Computed values

## Mg₂Ni₃P(10-10) slab (P6₃/mmc), 8.5-Å-thick slab
r²SCAN results
D(E) averaged from about 0.2 eV below to about 0.2 eV above E_F: 0.580 states/eV per atom

## YRe4Si2 (P42/mnm), (001) surface, 10.3 Å film
HSE12s results
D(E) averaged from about 0.2 eV below to about 0.2 eV above E_F: 0.365 states/eV per atom

## Co3Pt3Ni (R3m)
GAM results
D(E) averaged from about 0.2 eV below to about 0.2 eV above E_F: 1.071 states/eV per atom
spin polarisation in the vicinity of the Fermi level: -66.77 %
largest single-site spin moment (m_max): 2.050 Bohr magnetons

## LaPb (I41/amd)
r²SCAN+SOC results
D(E) averaged from about 0.2 eV below to about 0.2 eV above E_F: 0.629 states/eV per atom
mean carrier speed at the Fermi energy: 4.398 10⁵ m/s

## Ni₄Si(110) slab (I4/m), 11.5-Å-thick slab
HSEsol results
D(E) averaged from about 0.2 eV below to about 0.2 eV above E_F: 0.553 states/eV per atom

## Sc₃Se₂S₂(001) slab (C2/m), 6.4-Å-thick slab
r²SCAN results
D(E) averaged from about 0.2 eV below to about 0.2 eV above E_F: 0.403 states/eV per atom

## Hf2WSi2 (P4/mbm), (101) surface, 13.0 Å film
HSE results
D(E) averaged from about 0.2 eV below to about 0.2 eV above E_F: 0.331 states/eV per atom

## CrRu₂(100) slab (C2/m), 4.6-Å-thick slab
GGA-PBEsol results
D(E) averaged from about 0.2 eV below to about 0.2 eV above E_F: 1.237 states/eV per atom

## MnNiSn(110) slab (F-43m), 4.1-Å-thick slab
r²SCAN results
D(E) averaged from about 0.2 eV below to about 0.2 eV above E_F: 0.698 states/eV per atom
largest single-site spin moment (m_max): 4.088 Bohr magnetons

## HfZr₄Zn (P4/mmm)
r²SCAN+SOC results
D(E) averaged from about 0.2 eV below to about 0.2 eV above E_F: 1.231 states/eV per atom

## Ni2ZnAl2 (P-3m1)
r²SCAN results
D(E) averaged from about 0.2 eV below to about 0.2 eV above E_F: 0.396 states/eV per atom

## MgZr₂Ir₃ (P4/mmm)
HSE results
D(E) averaged from about 0.2 eV below to about 0.2 eV above E_F: 0.416 states/eV per atom